Calculated properties

GaP (F-43m) with Te on 1.56% of the P sites (3.9×10²⁰ cm⁻³), periodic array of neutral dopants, at the undoped r2SCAN lattice, no spin-orbit coupling by TASK on r2SCAN geometries (remark: not checked against measurements) => Fermi level above the conduction band edge (undoped host with as many electrons in rigid bands) 0.146 eV, density of states at the Fermi level (undoped host with as many electrons in rigid bands) 4.2e+21 per eV per cm³
monoclinic β polymorph of Ga2O3 (C2/m) with Ga-site Y doping (site fraction 8.33%, dopant density 3.2×10²¹/cm³), neutral dopants periodically arranged on sites with 6-fold oxygen coordination, undoped lattice constants from r2SCAN, SOC omitted by r2SCAN (remark: not checked against measurements) => dopant scattering potential for electrons (rms matrix element times cell volume, between states 0.87 Å⁻¹ apart and 1.74 eV from the band edge) 26 eV Å³
In-Ga-Zn oxide (amorphous, 2:3:1 metal atomic ratio), O atom (neighbours Ga at 1.86 Å (which has 4 O), In at 2.12 Å (6 O), In at 2.30 Å (6 O), Zn at 2.39 Å (5 O)), undefected host, quenched structure no. 4 by r2SCAN (remark: not checked against measurements; a learned potential made the glass) => initial-state O 1s binding-energy shift (relative to its element's mean in the defect-free film) -0.48 eV
the product complex of the gas-phase abstraction ReF6 + SiCl3 → ReF5 + SiCl3F, triplet by ωB97M-V//ωB97X-D3(BJ) (remark: not checked against measurements; strong spin-orbit coupling is left out) => enthalpy at 298 K relative to the separated reactants -327.2 kJ/mol
CHCHCCCHCHC adsorbed on Ir(100) by r2SCAN+rVV10//rev-vdW-DF2 (remark: the same calculation in rev-vdW-DF2 missed its lab check) => formation energy (against CH4(g) and H2(g)) 6.35 eV
gas-phase dissociative ionization e⁻ + Hf(CF3)(NMe2)3 → Hf(CF3)(NMe2)2⁺ (rearranged) + NMe2 + 2 e⁻ by ωB97M-V//ωB97X-D3(BJ) (remark: not checked against measurements) => thermochemical threshold energy at 0 K 8.48 eV
fourth transition structure for aqueous-phase cleavage of Si-O in Si(OSiH3)F2-OSiH3 by OH⁻ ion, as a cluster model of SiO2, 6 further explicit waters, etchant at 1 mol/L, associative path; at this point: H transfer by B3LYP-D4/C-PCM => Si-O distance (bond to the leaving group) 1.767 Å, magnitude of the imaginary frequency 379 cm-1
reaction H2* → 2 H* on Al-terminated Al3Ti(110) precovered with 3.6 N(CH3)2 per nm², supercell area of 1.4 nm² by rev-vdW-DF2 (remark: not checked against measurements) => reaction energy (each species adsorbed separately) -0.71 eV
In-Ga-Zn oxide (amorphous, 1:2:1 metal atomic ratio), O atom (neighbours Ga at 1.85 Å (which has 5 O), Zn at 1.94 Å (4 O), In at 2.27 Å (5 O)), melt-quench model no. 6, without defects, 1 eV smearing, energy calibration from the experimental ZnO peak position by r2SCAN with half a core hole (remark: such values missed their lab check; a learned potential made the glass) => onset of the O K-edge absorption (where the cross-section reaches 0.25 Mb) 531.63 eV, centroid of the O K-edge absorption (over 528 to 548 eV) 538.41 eV, peak energy of the O K-edge absorption (the only peak) 537.3 eV
Si0.5Ge0.5(100)-(2×1), with one H on each dimer atom, etch step (*Ge)2GeH2 → the surface without it + GeH2(g) (GeH2 leaving; once the site has reacted with 1 H2), 1.22 nm² cell by r2SCAN+rVV10 (remark: its k-points omit Γ, so the gap may be too wide; one random arrangement of the alloy) => highest occupied level of the slab (before the step, relative to vacuum) -5.06 eV, lowest unoccupied level of the slab (before the step, relative to vacuum) -3.32 eV, highest occupied level of the slab (after the step, with any gaseous product gone, relative to vacuum) -5.17 eV, lowest unoccupied level of the slab (after the step, with any gaseous product gone, relative to vacuum) -4.50 eV
vacancy on an O site with F incorporated, near the interface of Al2O3 on 4H-SiC(0001), 0.8 Å from interface 1 on the amorphous Al2O3 side, Si-face (0001) 4H-SiC/Al2O3 interface by HSE06 (remark: one site in one model; the glass itself may hold the carrier; includes a wider rearrangement of the stack; this method missed its lab check) => transition level above valence band of 4H-SiC (+1/-1) 2.95 eV
single Ar atom inserted into amorphous Ru50Ta50, averaged over cells by r2SCAN (remark: not checked against measurements; a site's energy may be too low, if the glass itself settled; a most stable site has a host atom moved to another place, and a lower one may have been missed; the chain of hops may not join up in DFT; a learned potential made the glass) => zero-point correction to the activation energy of diffusion 0.00 eV
H–Si(100)(2×1) with one Si–H bond per dimer atom, Cl atom (in Cl4HMo; bonded to Mo; 5.1 Å above the adsorbate-free surface's top heavy atom) of reacted MoOCl4 (split into Cl4Mo (on H) and O (on Si)), coverage = 0.85/nm2 by PBEsol ΔSCF on r2SCAN+rVV10 geometries (remark: not checked against measurements; other products may be lower; less sure, as electrons probably drifted into a level that the hole pulls down) => core-level Cl 2p3/2 binding-energy shift (relative to Cl bonded to Mo in gaseous MoOCl4) -2.55 eV
a free-standing (210) film of 3 cation layers cut from antipolar orthorhombic (Pbca) HfO2, indexed on a 10.0 × 5.2 × 5.0 Å cell, bare by HSE06 on r2SCAN+rVV10 geometries (remark: not checked against measurements; it may have no barrier to the lower form; only metastable; the k-mesh can miss a band edge) => electron affinity (from the bulk band edge, face with the higher vacuum level) 1.01 eV
cubic La2O3 (Ia-3), Si on O's site by r2SCAN (remark: this charge state isn't settled) => Bader charge of the Si atom (defect charge +6) 3.28 e, Bader charge of the Si atom (defect charge +5) 3.28 e, Bader charge of the Si atom (defect charge +4) 1.88 e, Bader charge of the Si atom (defect charge +3) 1.86 e, Bader charge of the Si atom (defect charge 0) -0.66 e, Bader charge of the Si atom (defect charge -2) -1.69 e
adsorbate-free Pt(111) surface, ordered monolayer of the carboxylic acid C7H5F9O2 (R-COOH → RCOO* + ½ H2, R = 1H,1H,2H,2H-perfluorohexyl), Γ = 3 molecules nm⁻², 1/cell by optB88-vdW on rev-vdW-DF2 geometries (remark: not checked against measurements) => reaction energy per molecule (from the uncoated surface and the gas, negative if favourable) -0.98 eV